According to r2SCAN, a regular Si-Si bond with added 2 H near the interface of SiO2 on Si0.5Ge0.5(001) strained to Si (1.6 Å into the Si0.5Ge0.5 from interface 1) (remark: one site in one model; includes a wider rearrangement of the stack; its depth differs with its charge; not checked against measurements) has a binding energy (positive if bound) relative to 2 separate atoms of interstitial H 8.4 Å into the Si0.5Ge0.5 (Fermi level at the VBM of Si0.5Ge0.5) of 2.85 eV, a binding energy (positive if bound) relative to 2 separate atoms of interstitial H 8.4 Å into the Si0.5Ge0.5 (Fermi level at mid-gap of Si0.5Ge0.5) of 2.60 eV and a binding energy (positive if bound) relative to 2 separate atoms of interstitial H 8.4 Å into the Si0.5Ge0.5 (Fermi level at the CBM of Si0.5Ge0.5) of 2.18 eV.